antipolar orthorhombic Pbca HfO₂ (epitaxial constraint: polar phase (111), biaxial strain +1%, orientation chosen by lowest energy for this phase) was studied in LDA (remark: not checked against measurements), where its shortest edge length of the pseudo-cubic unit cell equals 4.981 Å, its intermediate pseudocubic lattice constant equals 5.018 Å and its largest of the three pseudocubic cell lengths equals 5.200 Å.